Calculated properties

Crystal  Space group  Case  Theory  Surface energy [J/m2]
Y6Bi17TiO36  P1  (101) surface  r²SCAN  0.58